First-principles data

Calculations on V$_2$MnTl$_3$KTeO$_{12}$ (No. 1) with r2SCAN yield a calculated band gap E$_g$ of 1.89 eV.
With HSE06, we obtain for YBaLiS$_3$ (No. 63) a calculated band gap E$_g$ of 2.77 eV.
Calculations on yttrium oxytungstate (No. 136) with HSE06 yield a calculated band gap E$_g$ of 4.11 eV.
With G0W0 with spin-orbit coupling, we obtain for NbSb3O8 (P-1) a calculated band gap E$_g$ of 3.53 eV.
With r2SCAN+U, we obtain for K6Fe6SnSi17O48 (P1) a calculated band gap E$_g$ of 3.58 eV.
With HSE06, we obtain for Zr$_5$Ge$_3$O$_{16}$ (No. 82) a calculated band gap E$_g$ of 5.72 eV.
Calculations on K2MoTeF12 (P1) with G0W0 with spin-orbit coupling yield a calculated band gap E$_g$ of 5.34 eV.
With HSE06, we obtain for LiAgAl2Se4 (I-4) a calculated band gap E$_g$ of 3.19 eV.
Calculations on Pd6PtGeTe2 (I4mm) with r2SCAN yield a calculated band gap E$_g$ of 0.00 eV.
With HSE06, we obtain for Ti$_2$Zn$_2$Sr$_6$BaLiN$_9$ (No. 129) a calculated band gap E$_g$ of 0.00 eV.
Calculations on PO$_2$ (No. 62) with HSE06+D3 yield a calculated band gap E$_g$ of 6.77 eV.
With HSE06, we obtain for α-quartz silica (No. 152) a calculated band gap E$_g$ of 7.78 eV. When it is measured, the band gap is 8.9 eV (hexagonal, direct).
With HSE06, we obtain for Tl7ReP8O16F16 (C2/m) a calculated band gap E$_g$ of 2.51 eV.
With HSE06, we obtain for Zr$_{25}$Co$_2$Br$_{48}$ (No. 160) a calculated band gap E$_g$ of 1.04 eV.
With DD-r2SCANH with spin-orbit coupling, we obtain for InHgYS$_4$ (No. 74) a calculated band gap E$_g$ of 1.71 eV.
Calculations on Bi$_3$Te$_4$ (No. 166) with r2SCAN+rVV10 yield a calculated band gap E$_g$ of 0.00 eV.
With HSE06, we obtain for KBaLaSiO5 (Ima2) a calculated band gap E$_g$ of 5.17 eV.
With r2SCAN, we obtain for body-centered cubic platinum a calculated band gap E$_g$ of 0.00 eV. When Pt (phase not stated) is measured, the band gap is 0 eV (a metal, no gap).
Calculations on Na2Ca3Co8Ge8 (I4/mmm) with r2SCAN+rVV10 yield a calculated band gap E$_g$ of 0.00 eV.
Calculations on lead nickelate (No. 148) with HSE06 yield a calculated band gap E$_g$ of 1.47 eV.
Calculations on ordered Cd$_{0.5}$Zn$_{0.5}$SiAs$_2$ (No. 82) with r2SCAN yield a calculated band gap E$_g$ of 1.30 eV.
With r2SCANh, we obtain for Al$_2$PbSr$_2$O$_3$ (No. 155) a calculated band gap E$_g$ of 1.99 eV.
With HSE06, we obtain for SnNaSi$_3$P$_4$ (No. 12) a calculated band gap E$_g$ of 1.56 eV.
Calculations on Ga$_2$Nd$_2$CaO$_7$ (No. 9) with r2SCAN (remark: 4f levels left out) yield a calculated band gap E$_g$ of 4.60 eV.
With HSE06, we obtain for LuPrO$_3$ perovskite (remark: 4f levels left out) a calculated band gap E$_g$ of 6.22 eV.
Calculations on Be$_3$MgSiN$_4$ (No. 11) with HSE06 yield a calculated band gap E$_g$ of 4.31 eV.
Calculations on CsTaWN4 (P63) with HSE06 yield a calculated band gap E$_g$ of 2.63 eV.
With HSE06, we obtain for Sr$_4$LiSiS$_4$ (No. 50) a calculated band gap E$_g$ of 1.53 eV.
With HSE06, we obtain for Rb2LiSc5Ta2W6O32 (P2) a calculated band gap E$_g$ of 4.78 eV.
With HSE06, we obtain for In$_8$CAs$_7$S$_{31}$F (No. 1) a calculated band gap E$_g$ of 2.96 eV.
With HSE06, we obtain for Ca3AlAs3 (Pnma) a calculated band gap E$_g$ of 1.35 eV.
Calculations on Al$_{15}$Ga$_{16}$Si$_2$As$_{31}$ (No. 160) with r2SCANh yield a calculated band gap E$_g$ of 1.23 eV.